First-principles data

DFT-PBEsol gives Si substituting for Co in Mn2CoAl [F-43m] (1 in 8) (remark: doubtful) a cell spin magnetic moment of 17 μ_B and a largest local spin magnetic moment μ_spin of 2.425 μ_B. DFT-r2SCAN gives a sulfur dopant on a fluorine site (S_F) in Ba1 Bi1 F1 Mg1 [P4/nmm, tetragonal] (1 in 8) (remark: doubtful) a cell spin magnetic moment of 1 μ_B. r2SCAN+D3(BJ) gives a neutral lithium interstitial defect (Li_i) in lutetium(III) phosphate (LuPO4) [I41/a, tetragonal] (24-atom cell) a cell spin magnetic moment of 1 μ_B and a largest local spin magnetic moment μ_spin of 0.155 μ_B. vdW-DF-C09 predicts that a lead dopant on a chromium site (Pb_Cr) in Ca2 Cr1 O6 Ta1 [C2/m, monoclinic] (1 in 4) (remark: not the ground state; doubtful: the moment doesn't fit the electron count, so bands are partly filled on this k-mesh) has a cell spin magnetic moment of 9.093 μ_B and a largest local spin magnetic moment μ_spin of 2.705 μ_B. mTASK predicts that a rhenium dopant on a silicon site (Re_Si) in lutetium disilicate (Lu2Si2O7) [C2/m, monoclinic] (1 in 6) has a cell spin magnetic moment of 1 μ_B and a largest local spin magnetic moment μ_spin of 0.912 μ_B. rVV10 gives a gallium dopant on a tin site (Ga_Sn) in S1 Se1 Sn1 [P63mc, hexagonal] (1 in 8) (remark: doubtful: it relaxed to a cell whose proportions differ from the given one's by over 8%) a cell spin magnetic moment of 0.217 μ_B and a largest local spin magnetic moment μ_spin of 0.040 μ_B. DFT-PBEsol gives a rhodium dopant on a gallium site (Rh_Ga) (2-fold site) in iron trigallide (FeGa3) [P42/mnm, tetragonal] (1 in 24) (remark: doubtful: the moment doesn't fit the electron count, so bands are partly filled on this k-mesh) a cell spin magnetic moment of 1.818 μ_B and a largest local spin magnetic moment μ_spin of 0.655 μ_B. DFT-PBEsol predicts that a titanium dopant on a tantalum site (Ti_Ta) in K1 La2 O6 Ta1 [R3, rhombohedral] (1 in 4) has a cell spin magnetic moment of 1 μ_B and a largest local spin magnetic moment μ_spin of 0.212 μ_B. r2SCAN+D3(BJ)-ATM gives a nitrogen dopant on a sulfur site (N_S) in lanthanum sulfofluoride (LaSF) [P4/nmm, tetragonal] (1 in 8) a cell spin magnetic moment of 1 μ_B and a largest local spin magnetic moment μ_spin of 0.872 μ_B. DFT-r2SCAN gives a gallium dopant on a germanium site (Ga_Ge) in Cl4 Cs2 F2 Ge1 [I4/mmm, tetragonal] (1 in 4) (remark: doubtful) a cell spin magnetic moment of 0.000 μ_B and a largest local spin magnetic moment μ_spin of 0.050 μ_B. HLE17 gives a cobalt dopant on a copper site (Co_Cu) in wurtzite-stannite CZGeS [Pmn21, orthorhombic] (25% Co) a cell spin magnetic moment of 2 μ_B and a largest local spin magnetic moment μ_spin of 1.888 μ_B. TASK gives an aluminum dopant on a germanium site (Al_Ge) in a sheet of germanium(II) selenide (GeSe) (11.1% Al) (remark: doubtful) a cell spin magnetic moment of 0.500 μ_B and a largest local spin magnetic moment μ_spin of 0.029 μ_B. DFT (LDA) predicts that Ta substituting for Ti in TiAl2Cl8 [C2/c] (1 in 4) has a cell spin magnetic moment of 9 μ_B and a largest local spin magnetic moment μ_spin of 1.809 μ_B. DFT-PBEsol gives a titanium dopant on a zinc site (Ti_Zn) in zinc telluride (ZnTe) (1 in 16) a cell spin magnetic moment of 2 μ_B and a largest local spin magnetic moment μ_spin of 1.488 μ_B. DFT-r2SCAN predicts that a rhodium dopant on a silicon site (Rh_Si) in C1 N4 Si2 [Aea2, orthorhombic] (12.5% Rh) has a cell spin magnetic moment of 1 μ_B and a largest local spin magnetic moment μ_spin of 0.387 μ_B. TASK gives Ga substituting for Ge in Ca2GeO4 [Fddd] (1 in 6) a cell spin magnetic moment of 1 μ_B and a largest local spin magnetic moment μ_spin of 0.179 μ_B. DFT-r2SCAN gives a chromium dopant on a manganese site (Cr_Mn) (site 2 of 2) in manganese antimony telluride (MnSb2Te4) [P-1, triclinic] (1 in 4) (remark: not the ground state) a cell spin magnetic moment of 19 μ_B and a largest local spin magnetic moment μ_spin of 4.258 μ_B. TM predicts that a palladium dopant on a copper site (Pd_Cu) in chalcopyrite copper aluminum selenide (1 in 16) has a cell spin magnetic moment of 1 μ_B and a largest local spin magnetic moment μ_spin of 0.463 μ_B. DFT-PBEsol gives a silver dopant on an indium site (Ag_In) in indium mononitride (InN) (1 in 18) a cell spin magnetic moment of 2 μ_B and a largest local spin magnetic moment μ_spin of 0.377 μ_B. optPBE-vdW predicts that a neutral vacant copper site (Vac_Cu) in Cu1 F5 Rb2 [P4/mmm, tetragonal] (32-atom cell) (remark: doubtful: the moment doesn't fit the electron count, so bands are partly filled on this k-mesh) has a cell spin magnetic moment of 1.42 μ_B and a largest local spin magnetic moment μ_spin of 0.921 μ_B. r2SCAN+rVV10 predicts that a neutral vacant tellurium site (Vac_Te) (site 1 of 4) in Mo2 Se2 Te4 Ti1 [P3m1, trigonal] (36-atom cell) (remark: doubtful: the moment doesn't fit the electron count, so bands are partly filled on this k-mesh) has a cell spin magnetic moment of 0.696 μ_B and a largest local spin magnetic moment μ_spin of 0.077 μ_B. DFT-PBEsol gives a rhenium dopant on a silicon site (Re_Si) in thortveitite-type YPS (1 in 6) a cell spin magnetic moment of 1 μ_B and a largest local spin magnetic moment μ_spin of 0.477 μ_B. DFT (LDA) gives a neutral Na interstitial in Na2TiF6 [P-31m] (27-atom cell) a cell spin magnetic moment of 1 μ_B and a largest local spin magnetic moment μ_spin of 0.279 μ_B. DFT-PBEsol gives a neutral vacant nitrogen site (Vac_N) (next to 3 Al and 1 In) in ordered Sc0.25In0.25Al0.5N [P3m1, trigonal] (32-atom cell) (remark: doubtful) a cell spin magnetic moment of 0.191 μ_B and a largest local spin magnetic moment μ_spin of 0.010 μ_B. DFT-r2SCAN gives a neutral vacant zinc site (Vac_Zn) (site 4 of 6) in Mg1 S7 Zn6 [R3m, rhombohedral] (42-atom cell) (remark: doubtful: the moment doesn't fit the electron count, so bands are partly filled on this k-mesh) a cell spin magnetic moment of 1.75 μ_B and a largest local spin magnetic moment μ_spin of 0.264 μ_B. DFT-HSE06 gives In substituting for Ca (site 3 of 3) in Ca3Gd4O9 [R3] (1 in 6) (remark: doubtful) a cell spin magnetic moment of 57 μ_B. DFT-r2SCAN gives Cu substituting for Ni (site 2 of 3) in Co2Pt2Ni3 [R3m] (16.7% Cu) (remark: doubtful: differences from other cells or methods may come from unequal k-meshes, smearings or other settings) a cell spin magnetic moment of 12.55 μ_B. DFT-r2SCAN gives a gold dopant on a germanium site (Au_Ge) in ilmenite-type zinc metagermanate (1 in 8) a cell spin magnetic moment of 1 μ_B and a largest local spin magnetic moment μ_spin of 0.370 μ_B. DFT-r2SCAN gives Te substituting for Cu in Cu2CdSiSe4 [Pmn21] (1 in 8) a cell spin magnetic moment of 1 μ_B and a largest local spin magnetic moment μ_spin of 0.269 μ_B. DFT-r2SCAN gives Ru substituting for Ga (site 1 of 2) in In3Ga2Al3P8 [Cm] (1 in 4) (remark: doubtful) a cell spin magnetic moment of 0.333 μ_B and a largest local spin magnetic moment μ_spin of 0.151 μ_B. r2SCAN+rVV10 predicts that a rubidium dopant on a barium site (Rb_Ba) in Ba2 O7 Si2 Zn1 [C2/c, monoclinic] (12.5% Rb) has a cell spin magnetic moment of 1 μ_B and a largest local spin magnetic moment μ_spin of 0.118 μ_B. DFT-HSE06 gives a neutral vacant aluminum site (Vac_Al) (site 4 of 4) in Al4 Ga2 N3 P3 [Cm, monoclinic] (48-atom cell) (remark: doubtful) a cell spin magnetic moment of 0.000 μ_B and a largest local spin magnetic moment μ_spin of 0.000 μ_B.